Within TASK, trigonal Ga₂BP₃ (P3m1) (remark: doubtful) is found to have a conduction-band effective mass of 0.23 m₀. monoclinic NaTlCdS₂ (C2/m) was studied in optB88-vdW, where its conduction-band effective mass equals 0.24 m₀. rhombohedral LiAlS₂ (R3̄m) was studied in vdW-DF2, where its conduction-band effective mass equals 0.50 m₀. monoclinic Cd₄Al₂PNO₄ (Cm) was studied in r2SCAN+D3(BJ), where its conduction-band effective mass equals 0.18 m₀. Within HSE06 hybrid DFT, cubic Al₄SbBi₃ (P4̄3m) is found to have a conduction-band effective mass of 0.03 m₀. Within r2SCAN meta-GGA, rhombohedral ordered Sc₀.₂₅In₀.₅Al₀.₂₅N (R3̄m) is found to have a conduction-band effective mass of 0.56 m₀. RbCsTl2BrCl3 (Pm) was studied in EV93, where its conduction-band effective mass equals 0.55 m₀. monoclinic ordered Ga₂Se₂.₅S₀.₅ (Cm) was studied in r2SCAN+D4, where its conduction-band effective mass equals 0.27 m₀.